When Cr on Al's site in Ga3AlP4 (space group P-43m) (an ordered alloy, with the pure elements as reservoirs) is calculated with r2SCAN with HSE06 band edges (remark: not checked against measurements), the ΔH_f (E_F = E_VBM + E_g/2) is 1.91 eV and the favored charge state for the Fermi level at the gap center is 0.00 e.
When the Pd interstitial in inverse spinel Zn2SnO4 (space group P4122) (with the pure elements as reservoirs) is calculated with rev-vdW-DF2 with HSE06 band edges (remark: a lower state may be missing; not checked against measurements), the ΔH_f (E_F = E_VBM + E_g/2) is 3.06 eV and the favored charge state for the Fermi level at the gap center is 2 e.
When the Na interstitial in ordered GeSe0.75S0.25 (space group P-1) (an ordered alloy, with the pure elements as reservoirs) is calculated with rev-vdW-DF2 with HSE06 band edges (remark: a lower state may be missing; not checked against measurements), the ΔH_f (E_F = E_VBM + E_g/2) is 0.29 eV and the favored charge state for the Fermi level at the gap center is 1 e.
We ran DFT-HSE06 on Cd substituting for Al in zinc-blende AlP (space group F-43m) (with the pure elements as reservoirs) (remark: not checked against measurements) and found that its ΔH_f (E_F = E_VBM + E_g/2) is 1.89 eV, its favored charge state for the Fermi level at the gap center is -1 e, its formation energy (charge 0, Fermi level at VBM) is 2.45 eV and its formation energy (charge -1, Fermi level at VBM) is 3.04 eV.